Calculations on gaseous AlC5H12N in the saturated vapor over solid Al2(C5H10N)2H4 (C5H10N has SMILES C1CC[N-]CC1) (2 formula units per primitive cell of the P21/c molecular crystal) with rev-vdW-DF2 (remark: this method missed its lab check on differences between like compounds; melting and decomposition are ignored; this method overstates metal-organics' vapor pressures, on average over tenfold; a very soft mode may overstate the entropy and pressure; this functional's sublimation energies depend on the pseudopotentials) yield a mole fraction at the temperature giving a vapor pressure of 1 Torr of 1.1e-08.

Calculations on gaseous CdC10H20N2S4 in the saturated vapor over solid Cd2(S2CNEt2)4 (2 formula units per primitive cell of the P21/c molecular crystal) with r²SCAN+rVV10//rev-vdW-DF2 (remark: the same calculation in rev-vdW-DF2 missed its lab check on differences between like compounds; melting and decomposition are ignored) yield a mole fraction at the temperature giving a vapor pressure of 1 Torr of 1.

Calculations on gaseous Hf2(NMe2)8 in the saturated vapor over solid Hf2(NMe2)8 (2 formula units per primitive cell of the C2/c molecular crystal) with r²SCAN-D4//rev-vdW-DF2 (remark: the same calculation in rev-vdW-DF2 missed its lab check on differences between like compounds; melting and decomposition are ignored; this method overstates metal-organics' vapor pressures, on average over tenfold; a very soft mode may overstate the entropy and pressure) yield a mole fraction at the temperature giving a vapor pressure of 1 Torr of 1.2e-10.

With r²SCAN-D4//rev-vdW-DF2, we obtain for gaseous Al2(dmae)2Cl4 in the saturated vapor over solid Al2(dmae)2Cl4 (hypothetical P21/c molecular crystal with 2 formula units in the primitive cell, packing taken from the Ga analog) (remark: the same calculation in rev-vdW-DF2 missed its lab check on differences between like compounds; melting and decomposition are ignored; this method overstates metal-organics' vapor pressures, on average over tenfold) a mole fraction at the temperature giving a vapor pressure of 1 Torr of 1.

Calculations on gaseous GaBr3 in the saturated vapor over solid Ga2Br6 (2 formula units per primitive cell of the P21/c molecular crystal) with r²SCAN-D4//rev-vdW-DF2 (remark: the same calculation in rev-vdW-DF2 missed its lab check on differences between like compounds; melting and decomposition are ignored; a very soft mode may overstate the entropy and pressure) yield a mole fraction at the temperature giving a vapor pressure of 1 Torr of 0.022.

With rev-vdW-DF2, we obtain for gaseous Al2(NHtBu)2Cl4 in the saturated vapor over solid Al2(NHtBu)2Cl4 (hypothetical P21/c molecular crystal with 2 formula units in the primitive cell, packing taken from the Ga analog) (remark: this method missed its lab check on differences between like compounds; melting and decomposition are ignored; this method overstates metal-organics' vapor pressures, on average over tenfold; a very soft mode may overstate the entropy and pressure; this functional's sublimation energies depend on the pseudopotentials) a mole fraction at the temperature giving a vapor pressure of 1 Torr of 1.

Calculations on gaseous Hf2I8 in the saturated vapor over solid HfI4 (1D chain structure, C2/c, 4 f.u. per primitive cell) with r²SCAN+rVV10//rev-vdW-DF2 (remark: the same calculation in rev-vdW-DF2 missed its lab check on differences between like compounds; melting and decomposition are ignored; the crystal's vibrations may need more k-points) yield a mole fraction at the temperature giving a vapor pressure of 1 Torr of 1.8e-08.

Calculations on gaseous In2(C7H10F6NO2)2(Me)4 in the saturated vapor over solid In2(C7H10F6NO2)2(Me)4 (C7H10F6NO2 has SMILES COCCNCC([O-])(C(F)(F)F)C(F)(F)F) (2 formula units per primitive cell of the P21/c molecular crystal) with r²SCAN-D4//rev-vdW-DF2 (remark: the same calculation in rev-vdW-DF2 missed its lab check on differences between like compounds; melting and decomposition are ignored; this method overstates metal-organics' vapor pressures, on average over tenfold) yield a mole fraction at the temperature giving a vapor pressure of 1 Torr of 0.046.

With PBE0-D4//rev-vdW-DF2, we obtain for gaseous Sn2Cl4 in the saturated vapor over solid SnCl2 (chain structure, space group Pnma, 4 formula units per primitive cell) (remark: the same calculation in rev-vdW-DF2 missed its lab check on differences between like compounds; melting and decomposition are ignored; the crystal's vibrations may need more k-points) a mole fraction at the temperature giving a vapor pressure of 1 Torr of 0.091.

Calculations on gaseous Zn2(C6H12NS2)4 in the saturated vapor over solid Zn2(C6H12NS2)4 (C6H12NS2 has SMILES CCN(C(=S)[S-])C(C)C) (2 formula units per primitive cell of the P21/c molecular crystal) with r²SCAN+rVV10//rev-vdW-DF2 (remark: the same calculation in rev-vdW-DF2 missed its lab check on differences between like compounds; melting and decomposition are ignored) yield a mole fraction at the temperature giving a vapor pressure of 1 Torr of 2.1e-07.

With r²SCAN-D4//rev-vdW-DF2, we obtain for gaseous Al2Cl6 in the saturated vapor over solid AlCl3 (layer lattice, sp. gr. C2/m, primitive-cell Z = 2) (remark: the same calculation in rev-vdW-DF2 missed its lab check on differences between like compounds; melting and decomposition are ignored) a mole fraction at the temperature giving a vapor pressure of 1 Torr of 1.

With r²SCAN-D4//rev-vdW-DF2, we obtain for gaseous Cd2Cl4 in the saturated vapor over solid CdCl2 (layered structure, space group R-3m, 1 formula unit per primitive cell) (remark: the same calculation in rev-vdW-DF2 missed its lab check on differences between like compounds; melting and decomposition are ignored) a mole fraction at the temperature giving a vapor pressure of 1 Torr of 0.0056.

With r²SCAN-D4//rev-vdW-DF2, we obtain for gaseous Ga2(mmp)2Cl4 in the saturated vapor over solid Ga2(mmp)2Cl4 (2 formula units per primitive cell of the P21/c molecular crystal) (remark: the same calculation in rev-vdW-DF2 missed its lab check on differences between like compounds; melting and decomposition are ignored; this method overstates metal-organics' vapor pressures, on average over tenfold) a mole fraction at the temperature giving a vapor pressure of 1 Torr of 1.

With rev-vdW-DF2, we obtain for gaseous W2(O2CCF3)4 in the saturated vapor over solid W2(O2CCF3)4 (molecules joined by long bonds, space group P-1, 1 formula unit per primitive cell, hypothetical packing copied from the Mo analogue) (remark: this method missed its lab check on differences between like compounds; melting and decomposition are ignored; this method overstates metal-organics' vapor pressures, on average over tenfold; a very soft mode may overstate the entropy and pressure; this functional's sublimation energies depend on the pseudopotentials) a mole fraction at the temperature giving a vapor pressure of 1 Torr of 1.

With rev-vdW-DF2, we obtain for gaseous Ga2(C5H10N)2H4 in the saturated vapor over solid Ga2(C5H10N)2H4 (C5H10N has SMILES C1CC[N-]CC1) (2 formula units per primitive cell of the P21/c molecular crystal) (remark: this method missed its lab check on differences between like compounds; melting and decomposition are ignored; this method overstates metal-organics' vapor pressures, on average over tenfold; this functional's sublimation energies depend on the pseudopotentials) a mole fraction at the temperature giving a vapor pressure of 1 Torr of 1.

Calculations on gaseous Ti2(OiPr)4Cl4 in the saturated vapor over solid Ti2(OiPr)4Cl4 (2 formula units per primitive cell of the P21/c molecular crystal) with PBE0-D4//rev-vdW-DF2 (remark: the same calculation in rev-vdW-DF2 missed its lab check on differences between like compounds; melting and decomposition are ignored; this method overstates metal-organics' vapor pressures, on average over tenfold; a very soft mode may overstate the entropy and pressure) yield a mole fraction at the temperature giving a vapor pressure of 1 Torr of 2.6e-07.